Computed values

At the r²SCAN level, LiNbOsAl (F-43m) shows an ε′(633 nm) of 5.0 and an imaginary permittivity ε″ at 633 nm of 18. At the r²SCAN level, Cu2HfGe (Cmcm) shows an ε′(633 nm) of 5.4 and an imaginary permittivity ε″ at 633 nm of 24. At the r2SCAN+rVV10 level, La4SbTe2S (P2/m) shows an ε′(633 nm) of 4.4 and an imaginary permittivity ε″ at 633 nm of 3.5. At the r²SCAN level, MgCu5Ga2 (P4/mmm) shows an ε′(633 nm) of -2.2 and an imaginary permittivity ε″ at 633 nm of 4.4. At the r²SCAN level, Ti5C4O (C2/m) shows an ε′(633 nm) of 7.3 and an imaginary permittivity ε″ at 633 nm of 9.7. According to r²SCAN, HfNbZn2 (P4/mmm) has an ε′(633 nm) of 1.5 and an imaginary permittivity ε″ at 633 nm of 14. According to r2SCAN+rVV10, BaPtBiAs (Cmcm) has an ε′(633 nm) of 0.70 and an imaginary permittivity ε″ at 633 nm of 17. At the r2SCAN+rVV10 level, Y2ZrTe4 (C2/m) shows an ε′(633 nm) of 7.3 and an imaginary permittivity ε″ at 633 nm of 8.0. According to r²SCAN, La2Ge3Si (Imm2) has an ε′(633 nm) of -7.1 and an imaginary permittivity ε″ at 633 nm of 19. According to r²SCAN, CaLaMg2Ag4 (R-3m) has an ε′(633 nm) of -12 and an imaginary permittivity ε″ at 633 nm of 10. At the r²SCAN level, YHfRhIr (F-43m) shows an ε′(633 nm) of -5.0 and an imaginary permittivity ε″ at 633 nm of 10. At the r²SCAN level, Zr2AlSi (Amm2) shows an ε′(633 nm) of 6.4 and an imaginary permittivity ε″ at 633 nm of 16.